Computed values

As substituting for P in BaCu2P4 [Fddd] (1 in 24) was studied in SevenNet-l3i5 (machine-learned potential), where its substitutional energy equals 0.24 eV.

A Hg_Zn center in Rh3Zn [#139] (1-in-8 replacement) was studied in HSE06 hybrid DFT (remark: doubtful: it includes the strain energy of another functional's geometry), where its substitutional energy equals 1.53 eV.

Within r2SCAN meta-GGA, Nb substituting for Y in YB6 [Pm-3m] (1 in 8) (remark: doubtful) is found to have a substitutional energy of 4.14 eV.

Ru substituting for Pd in PdAl2 [Fm-3m] (1 in 16) was studied in DFT (PBEsol) (remark: doubtful), where its substitutional energy equals 1.16 eV.

A Hf_Zr center in ZrTaV2Ge2 [#99] (1-in-4 replacement) was studied in DFT (PBEsol), where its substitutional energy equals 0.15 eV.

A Ge_Si center in FeAl3Si2 [#60] (1-in-8 replacement) was studied in HSE06 hybrid DFT, where its substitutional energy equals 0.23 eV.

Within MACE-MPA-0 (machine-learned potential), a Pd_Pt center in CoPt2 [#139] (1-in-18 replacement) is found to have a substitutional energy of 0.11 eV.

Within r2SCAN meta-GGA, a Cu_Zn center (site 1 of 2) in ordered Cd0.4Zn0.6Se [#119] (1-in-9 replacement) is found to have a substitutional energy of 1.84 eV.

A P_C center in ScZrSnC [#187] (1-in-8 replacement) was studied in HSE06 hybrid DFT, where its substitutional energy equals -0.58 eV.

A Ga_Si center in BaUSi2O8 [#63] (1-in-4 replacement) was studied in MACE-MPA-0 (machine-learned potential), where its substitutional energy equals 4.65 eV.

Within DFT (PBEsol), Ga substituting for Ge in Ge3Si3N8 [R3] (1 in 6) is found to have a substitutional energy of 0.78 eV.

Within DFT (PBEsol), a Ti_Sc center (site 3 of 4) in YSc7N8 [#47] (1-in-14 replacement) is found to have a substitutional energy of 0.25 eV.

An Au_Pd center in CoPdZn6 [#123] (1-in-4 replacement) was studied in r2SCAN meta-GGA, where its substitutional energy equals 0.94 eV.

An In_Zn center in UNi4Zn [#216] (1-in-4 replacement) was studied in PBEsol+SOC, where its substitutional energy equals 0.27 eV.

An In_Sn center in Pb3SnSe2Te2 [#99] (1-in-4 replacement) was studied in rVV10, where its substitutional energy equals 0.22 eV.

Within HSE06 hybrid DFT, a Na_K center (site 1 of 2) in K3LaBr6 [#148] (1-in-12 replacement) (remark: doubtful: it includes the strain energy of another functional's geometry) is found to have a substitutional energy of 0.55 eV.